DFT results

## hexagonal iridium monoboride (IrB) (P6₃/mmc), 193Ir Mössbauer spectrum
r2SCAN results
Ir isomer shift relative to Ir metal: -0.79 mm/s